Calculated properties

Compound & Space group & System & Theory & Result \\
\hline
Cd2Hg4Se3S3 & P1 & -1% biaxial strain in the (010) plane & HSE06 hybrid DFT & average volume per atom 27.3 Å³/atom \\
rhombohedral Ca1 Cu2 Ga1 & R-3m & - & MACE-MPA-0 (machine-learned potential) & bulk modulus B0 48 GPa \\